According to mBJ, MgNiO2 [R-3m] (+2.4% isotropic strain within the (0001) plane) (remark: doubtful) has a harmonic mean of the directional hole effective masses of 2.052 m_e. At the GGA-PBE level, ordered W0.5Mo0.5 [Cmmm] (-1% isotropic strain within the (001) plane) shows a V/N of 15.8 Å3/atom. At the GGA-PBE level, SrAl2HfO6 [P4/mmm] (pressurized to 3 GPa) shows a V/N of 10.2 Å3/atom. According to PET-MAD-S 1.6 (machine-learned potential), GeSi11 [Cm] (+1.2% isotropic strain within the (001) plane) has a V/N of 20.7 Å3/atom. According to DFT-LDA, SrFe2P2 [I4/mmm] (remark: doubtful: it includes the strain energy of another functional's geometry) has a ΔE_f of -1.00 eV per atom. According to vdW-DF-cx, ordered Nb0.5Ta0.5Al5 [P312] has a ΔE_f of -0.18 eV per atom. According to HSE06@PBE, CsRbPb2Cl6 [P4/mmm] has a calculated direct gap E_g,dir of 2.529 eV. At the PET-OMat-S (machine-learned potential) level, Co3Ni2Si10 [R-3m] (-3% uniaxial deformation along [1-100], cell otherwise fixed) shows an elastic strain energy of 10.00 meV per atom and a uniaxial stress (tension positive) of -8.572 GPa. According to PBE+D3, In2GaP3 [Imm2] has a harmonic mean of the directional hole effective masses of 0.134 m_e. According to TPSS, Na2Mn3VO8 [R-3m] (pressurized to 8 GPa) has a magnetic moment per atom of 0.68 Bohr magnetons per atom. At the PBE+D3(BJ) level, TaMoSSe3 [P3m1] (+1% biaxial strain in the (0001) plane, other dimensions held) shows a calculated E_g of 0.00 eV. At the GGA-PBE level, Cr5AgGa3 [P63/mcm] shows a V/N of 14.3 Å3/atom.